r2SCAN+rVV10 predicts that K2InSb (Pbcm) has an interband part of Im ε(ω) at a photon energy of 0.5 eV of 8.3, an interband part of Im ε(ω) at a photon energy of 0.75 eV of 6.5, an interband part of Im ε(ω) at a photon energy of 1 eV of 7.7, an interband part of Im ε(ω) at a photon energy of 1.25 eV of 6.8, an interband part of Im ε(ω) at a photon energy of 1.5 eV of 7.9 and an interband part of Im ε(ω) at a photon energy of 2 eV of 7.9.

DFT (r2SCAN) gives orthorhombic Ca2BiIrO8 (Cmmm, #65) an average atomic basin volume of calcium from Bader analysis of 11.6 Å3, an average atomic basin volume of bismuth from Bader analysis of 14.3 Å3, an average atomic basin volume of iridium from Bader analysis of 10.3 Å3 and an average atomic basin volume of oxygen from Bader analysis of 14.9 Å3.

r2SCAN+rVV10 gives EuGa2I6 (R3) an n-type DOS effective mass of 3.4 m_0, a N_c at 300 K of 1.6e+20 cm^-3, a spacing of the two lowest conduction bands in the spin channel of the CBM of 0.31 eV, a separation between the spin-up and spin-down conduction band minima of 0.02 eV, a density of states effective mass of holes of 41 m_0 and a N_v at 300 K of 6.5e+21 cm^-3.

r2SCAN+rVV10 gives C8H7Br3N2O3 (P-1) an average net Bader charge per C atom of 0.55 e, an average net Bader charge per H atom of 0.27 e, an average net Bader charge per O atom of -1.22 e, an average net Bader charge per N atom of -1.31 e and an average net Bader charge per Br atom of -0.01 e.

DFT (r2SCAN) gives Sr2Rh3Ir2B4 (Fmmm) a size of the B NMR quadrupolar coupling C_Q of 0.876 MHz and a highest nuclear quadrupole resonance frequency of boron of 0.459 MHz.

DFT (r2SCAN) gives monoclinic La2Mn2Ge2N (C2/m, #12) a bulk modulus of 82 GPa.

DFT (r2SCAN) gives monoclinic Cu2RhSe4 (P2/m, #10) a mean interband ε″ (800–2500 nm) of 14.

DFT (r2SCAN) predicts that monoclinic TiPd2Au4 (C2/m, #12) (remark: metallic, and in good metals electrons carry most of the heat) has a B/G of 3.38, a speed of sound (longitudinal) of 3.93 km s⁻¹, a shear sound velocity of 1.81 km s⁻¹, an average acoustic velocity of 2.04 km s⁻¹, a Debye temperature T_D of 239 K and a minimum lattice thermal conductivity of 0.65 W/m-K.

DFT (r2SCAN) gives monoclinic Gd6C3Cl5 (C2/m, #12) an ε_1 at 633 nm of 5.5 and an ε_2 at 633 nm of 4.1.

r2SCAN+rVV10 gives hexagonal TlYSeS (P63mc, #186) an effective hole mass parallel to the ab plane of 0.55 m_0 and an effective mass of holes in the c direction of 0.20 m_0.

DFT (r2SCAN) predicts that the 193Ir Mössbauer spectrum of tetragonal Mg2IrPd (P4/mmm, #123) has a δ_IS (Ir, rel. to Ir metal) of -0.46 mm/s.

r2SCAN+U predicts that rhombohedral ZnMnF6 (R-3, #148) has a Curie temp. of 5.7 K, a mean-field ordering temperature of 7.4 K, a Curie-Weiss temperature θ_CW of 7.4 K, a total magnon bandwidth W_mag of 1.9 meV, a magnon stiffness constant D of 4.9 meV Å² and an exchange stiffness of 0.06 pJ/m. Measurements on it find a Curie temperature of 9.5 K and a Curie-Weiss temperature of 6 K (LiSbF6 type).

DFT (r2SCAN) gives tetragonal Ni4Pt5Ag (P4/mmm, #123) an average net Bader charge per Ni atom of 0.45 e, an average net Bader charge per Pt atom of -0.41 e and an average net Bader charge per Ag atom of 0.22 e.

r2SCAN+U predicts that orthorhombic RbVOF3 (Pbam, #55) has an average atomic basin volume of rubidium from Bader analysis of 26.1 Å3, an average atomic basin volume of vanadium from Bader analysis of 7.2 Å3, an average atomic basin volume of oxygen from Bader analysis of 18.6 Å3 and an average atomic basin volume of fluorine from Bader analysis of 14.4 Å3.

DFT (r2SCAN) gives SrScPO (Pmc21) an average atomic basin volume of strontium from Bader analysis of 20.2 Å3, an average atomic basin volume of scandium from Bader analysis of 11.4 Å3, an average atomic basin volume of phosphorus from Bader analysis of 44.9 Å3 and an average atomic basin volume of oxygen from Bader analysis of 18.5 Å3.

DFT (r2SCAN) predicts that Hf5Ru4Cu (P4/mmm) has an ε_1 at 633 nm of 4.9 and an ε_2 at 633 nm of 21.